Y₃RhPd₂Sn₃ [P6̄2m, No. 189] / PET-OMat-S (machine-learned potential) / polycrystalline shear modulus in the Voigt-Reuss-Hill approximation: 36.21 GPa / polycrystalline Young's modulus (Hill): 96.45 GPa / elastic constant C11: 157.2 GPa / elastic constant C12: 55.53 GPa / elastic constant C13: 87.90 GPa / elastic constant C33: 97.49 GPa
Al4Te3S [Pm-3m] / PET-OMat-S (machine-learned potential) / polycrystalline shear modulus in the Voigt-Reuss-Hill approximation: 24.82 GPa / polycrystalline Young's modulus (Hill): 63.33 GPa / highest phonon frequency at q = 0 for the cell used in the calculation: 216.8 cm^-1 / Poisson's ratio (Hill): 0.276 / polycrystalline P-wave velocity: 4.181 km/s / speed of sound (shear waves, polycrystal): 2.325 km/s
ZnCd7S2Se4Te2 [Imm2] / MACE-MPA-0 (machine-learned potential) / polycrystalline shear modulus in the Voigt-Reuss-Hill approximation: 14.19 GPa / polycrystalline Young's modulus (Hill): 38.03 GPa / highest phonon frequency at q = 0 for the cell used in the calculation: 220.4 cm^-1 / mixing enthalpy with respect to Amm2 Cd₄SSe₂Te and Amm2 Zn₄SSe₂Te: 21.51 meV per atom / Poisson's ratio (Hill): 0.340 / polycrystalline P-wave velocity: 3.368 km/s
Co₅CuAl₆ [Cmmm, No. 65] / SevenNet-l3i5 (machine-learned potential) / polycrystalline shear modulus in the Voigt-Reuss-Hill approximation: 70.74 GPa / polycrystalline Young's modulus (Hill): 186.1 GPa / Poisson's ratio (Hill): 0.315 / polycrystalline P-wave velocity: 6.578 km/s / speed of sound (shear waves, polycrystal): 3.417 km/s / Debye temperature (elastic): 499.0 K